Simulation summary

Compound  System  Functional  Remark  Average absolute nuclear quadrupole coupling constant C_Q of ¹⁷O across all sites [MHz]  Average absolute nuclear quadrupole coupling constant (C_Q) of ¹⁷O for the 53 sites with 3-fold metal coordination [MHz]  Average absolute nuclear quadrupole coupling constant (C_Q) of ¹⁷O for the 43 sites with 4-fold metal coordination [MHz]
amorphous phase of InGaZnO4 (270 K/ps quench)  96 O atoms, non-defective cell, melt-quench realization 1  LAK on r²SCAN geometries  such values missed their lab check; a learned potential made the glass  3.52  4.51  2.29